Crystal  System  Method  Remark  Length of the hop over the barrier [Å]  Largest net move of an atom of the glass in the hop over the barrier [Å]  Barrier of that single hop from its shallower side (at coarser settings) [eV]  Barrier of that single hop from its deeper side (at coarser settings) [eV]
non-crystalline WO$_3$  one He atom, at one cell's bottleneck, centred 3.65 Å from the nearest atom of the undisturbed glass, closest contact He to O 3.64 Å  r2SCAN+rVV10  a learned potential made the glass; its cells are open ones, with large voids; the top is approximate, as no saddle converged  1.2  0.0  0.00  0.00
non-crystalline GeO$_2$  one N2 molecule, at one cell's bottleneck, in a ring of 8 Ge and 8 O atoms, centred 2.1 Å from the nearest atom of the undisturbed glass, closest contact N to O 2.56 Å  r2SCAN+rVV10  a learned potential made the glass; the top is approximate, as no saddle converged  5.4  0.2  0.84  0.85
non-crystalline SiOCN with 11 atom % H (represented by Si$_{40}$O$_{40}$N$_{18}$C$_{10}$H$_{14}$)  one CO molecule, at one cell's bottleneck, in a ring of 8 Si, 2 C, 1 N and 5 O atoms, centred 1.94 Å from the nearest atom of the undisturbed glass, closest contact C to H 2.32 Å  r2SCAN+rVV10  the glass is a bond-switching model; for the intact gas, which may also react with the glass  4.9  0.5  0.33  1.07
amorphous SiOₓ with x = 1.5 (modelled as Si44O66)  one He atom, at one cell's bottleneck, in a ring of 7 Si and 6 O atoms, centred 2.16 Å from the nearest atom of the undisturbed glass, closest contact He to O 2.34 Å  r2SCAN+rVV10  the glass is a bond-switching model  5.6  0.0  0.29  0.35
non-crystalline GeS$_2$  one Kr atom, at one cell's bottleneck, centred 2.32 Å from the nearest atom of the undisturbed glass, closest contact Kr to S 3.10 Å  r2SCAN+rVV10  a learned potential made the glass  5.0  1.4  0.40  0.40
amorphous GeSe2  one Xe atom, at one cell's bottleneck, centred 2.17 Å from the nearest atom of the undisturbed glass, closest contact Xe to Se 3.50 Å  r2SCAN+rVV10  a learned potential made the glass; the top is approximate, as no saddle converged  7.0  0.7  0.94  1.24
amorphous Zr2Al2O7  one N2 molecule, at one cell's bottleneck, in a ring of 1 Al, 3 Zr and 4 O atoms, centred 1.84 Å from the nearest atom of the undisturbed glass, closest contact N to O 2.18 Å  r2SCAN+rVV10  a learned potential made the glass; bonds of the glass change; for the intact gas, which may also react with the glass; the gas is partly an ion, which semilocal DFT favours; the barrier is only a lower bound for its path; a lower path may be missing  2.9  0.5  0.10  3.08
amorphous Si4O5N2  one H2 molecule, at one cell's bottleneck, in a ring of 7 Si, 4 N and 3 O atoms, centred 2.22 Å from the nearest atom of the undisturbed glass, closest contact H to O 2.25 Å  r2SCAN+rVV10  a learned potential made the glass  3.4  0.2  0.02  0.31
non-crystalline MgSiO$_3$  one Ar atom, at one cell's bottleneck, in a ring of 2 Mg, 4 Si and 6 O atoms, centred 1.75 Å from the nearest atom of the undisturbed glass, closest contact Ar to O 2.41 Å  r2SCAN+rVV10  a learned potential made the glass  2.9  0.8  0.39  1.73